Simulation summary

tetragonal SrAgZnSi$_2$ in I$\bar{4}$m2
functional: DFT-PBEsol
formation energy: -0.37 eV/atom